DFT results

1. PbSi4C7 [#174], P = 3 GPa: GW (G0W0 from PBE) computed Eg 0.43 eV
2. Sn2Ag3Ni3 [#6], -1.6% uniaxial deformation along [100]: PBEsol computed Eg 0.00 eV
3. NiPdCoFe [#99]: LDA computed Eg 0.00 eV
4. Hf2CN [#6], shear strain of +1.2% between the [001] and [100] directions: r²SCAN computed Eg 0.00 eV